Simulation summary

According to MACE-MPA-0 (machine-learned potential), tetragonal CuRbSe (I4/mmm) has a lowest optical phonon at the zone centre (negative if imaginary) of -29.95 cm⁻¹. According to PET-OMAD-S (machine-learned potential), trigonal GeLu3S2 (P-3m1) has a lowest optical phonon at the zone centre (negative if imaginary) of 65.44 cm⁻¹. At the optB88-vdW level, LaNiBi (P63/mmc) shows a lowest optical phonon at the zone centre (negative if imaginary) of -83.82 cm⁻¹. At the r²SCAN level, tetragonal AcBrS (P4/nmm) shows a lowest optical phonon at the zone centre (negative if imaginary) of 61.83 cm⁻¹, a mean electronic relative permittivity of 4.417, a long-wavelength refractive index (mean over directions) of 2.102 and a birefringence (extraordinary less ordinary index) of -0.086.